LDA run on (100)-oriented CaCuBi surface in P4/nmm, 11.3 Å slab finished: surface formation energy = 0.9 J m⁻²
EAM (force field) run on (100)-oriented Pt8Ni surface in I4/mmm, 12.3 Å slab finished: surface formation energy = 2.5 J m⁻²
LDA run on (11-20)-oriented Ag5Cu surface in P-3m1, 8.5 Å slab (remark: doubtful: it includes the strain energy of another functional's geometry) finished: surface formation energy = 1.3 J m⁻²
mBEEF run on Nb4Mo in I4/m, (110) surface, 10.3 Å film (remark: doubtful: it includes the strain energy of another functional's geometry) finished: surface formation energy = 2.4 J m⁻²
LDA run on (001)-oriented Mg8PdAu2 surface in Immm, 18.7 Å slab (remark: doubtful: it includes the strain energy of another functional's geometry) finished: surface formation energy = 1.1 J m⁻²
vdW-DF2 run on (100)-oriented HfCu4Zn4 surface in I4/mmm, 16.8 Å slab (remark: doubtful: it includes the strain energy of another functional's geometry) finished: surface formation energy = 0.8 J m⁻²
HSE06 run on (001)-oriented CoNiSi surface in Pnma, 3.5 Å slab (remark: doubtful: it includes the strain energy of another functional's geometry) finished: surface formation energy = 1.4 J m⁻²
PET-OMat-S (machine-learned potential) run on Cd3Hg2S5 in Imm2, (100) surface, 8.3 Å film finished: surface formation energy = 0.3 J m⁻²
PBEsol+D3 run on (100)-oriented Mg2CdZn2Se5 surface in I-4m2, 6.2 Å slab (remark: doubtful: it includes the strain energy of another functional's geometry) finished: surface formation energy = 0.7 J m⁻²
HSE06 run on (10-11)-oriented In3Se2 surface in R-3m, 3.5 Å slab (remark: doubtful: it includes the strain energy of another functional's geometry) finished: surface formation energy = 0.4 J m⁻²
PET-OMat-S (machine-learned potential) run on (001)-oriented Y3Cu4Si2 surface in C2/m, 23.0 Å slab (remark: doubtful: the cells may differ in a second way, such as a distortion that only some of them made, so their differences needn't come from the stated change) finished: surface formation energy = 1.1 J m⁻²
HSE06 run on (11-20)-oriented BaSrMgPd surface in R3m, 4.6 Å slab (remark: doubtful: it includes the strain energy of another functional's geometry) finished: surface formation energy = 0.4 J m⁻²
LDA run on (100)-oriented Sc4GeO8 surface in C2/m, 5.0 Å slab (remark: doubtful: it includes the strain energy of another functional's geometry) finished: surface formation energy = 1.2 J m⁻²
SevenNet-0 (machine-learned potential) run on (100)-oriented Zr3Ni surface in Cmcm, 8.0 Å slab finished: surface formation energy = 1.7 J m⁻²
LDA run on YAg8 in I4/mmm, (101) surface, 7.6 Å film (remark: doubtful: it includes the strain energy of another functional's geometry) finished: surface formation energy = 1.2 J m⁻²
PET-MAD-S 1.6 (machine-learned potential) run on (010)-oriented CaH2F4 surface in Fddd, 10.1 Å slab finished: surface formation energy = 0.5 J m⁻²
MEAM (force field) run on Pd3Ni7 in C2/m, (110) surface, 10.4 Å film finished: surface formation energy = 1.8 J m⁻²
HSE06 run on TaRuGe in P-6m2, (11-20) surface, 4.3 Å film (remark: doubtful: it includes the strain energy of another functional's geometry) finished: surface formation energy = 2.2 J m⁻²
HSE06 run on ZnAl in P4/nmm, (100) surface, 7.0 Å film (remark: doubtful: it includes the strain energy of another functional's geometry) finished: surface formation energy = 1.0 J m⁻²
r2SCAN run on (100)-oriented InGa2N2As surface in Imm2, 5.2 Å slab finished: surface formation energy = 0.9 J m⁻²
r2SCAN+SOC run on (110)-oriented Pd2InAl surface in P4/mmm, 17.3 Å slab (remark: doubtful: it includes the strain energy of another functional's geometry) finished: surface formation energy = 1.1 J m⁻²
vdW-DF-cx run on (110)-oriented VW2Cr3 surface in P4/mmm, 6.3 Å slab (remark: doubtful: it includes the strain energy of another functional's geometry) finished: surface formation energy = 3.8 J m⁻²
HSE03+SOC run on (110)-oriented Sc3Ir2Cu surface in P4/mmm, 8.9 Å slab (remark: doubtful: it includes the strain energy of another functional's geometry) finished: surface formation energy = 1.7 J m⁻²
HSE06 run on (0001)-oriented Mg8Ag6Sn surface in R-3, 11.2 Å slab (remark: doubtful: it includes the strain energy of another functional's geometry) finished: surface formation energy = 0.8 J m⁻²
PET-MAD-S 1.6 (machine-learned potential) run on LaAlSi2 in P-3m1, (11-20) surface, 4.2 Å film finished: surface formation energy = 1.0 J m⁻²
MACE-MPA-0 (machine-learned potential) run on (001)-oriented Sc6Ag5Sn surface in Immm, 7.2 Å slab finished: surface formation energy = 1.1 J m⁻²
PBEsol run on (100)-oriented BaAg2GeS4 surface in I222, 10.0 Å slab (remark: doubtful: a label or description may not fit the structure that was computed) finished: surface formation energy = 0.4 J m⁻²
r2SCAN run on (001)-oriented rock-salt GaTe surface in Fm-3m, 8.7 Å slab finished: surface formation energy = 0.3 J m⁻²
PBEsol run on (001)-oriented InVO4-V surface, 7.4 Å slab finished: surface formation energy = 1.1 J m⁻²
MACE-MPA-0 (machine-learned potential) run on (100)-oriented BaRhGe3 surface in I4mm, 4.5 Å slab finished: surface formation energy = 0.6 J m⁻²
HISS run on (0001)-oriented Ag8Cu surface in R-3, 13.8 Å slab (remark: doubtful: it includes the strain energy of another functional's geometry) finished: surface formation energy = 0.8 J m⁻²
r2SCAN run on (110)-oriented Co4Pt3Pd2Ni surface in P4/mmm, 5.6 Å slab finished: surface formation energy = 2.0 J m⁻²